First-principles data

F-precovered Ru(0001) (11.8 F per nm²) with adsorbed CH3CHOH, in-plane cell area 1.02 nm² by RPBE//rev-vdW-DF2 (remark: the same calculation in rev-vdW-DF2 missed its lab check on clean surfaces; includes a transfer of charge that depends on the cell, and is probably overstated; it binds differently on the clean surface) → change in adsorption energy from the clean surface (positive if weaker) -1.15 eV
B-segregated Ir(111)/TiN(001) coincidence interface, one impurity atom per 1.02 nm², near-coincidence match of 16:11 surface cells, in-plane rotation 4.3°, misfit accommodated by straining TiN 3.6% and 0.3% by RPBE (remark: not checked against measurements; an idealized interface, with no sites tried inside the TiN) → segregation energy from an interstitial site in bulk Ir (negative if bound) (most stable site) -2.30 eV